Simulation summary

PBEsol run on InCu2Rh(1 0 0) (space group I-4m2), 5.8 Å film finished: average DOS within approximately ±0.2 eV of the Fermi level = 0.379 states/eV per atom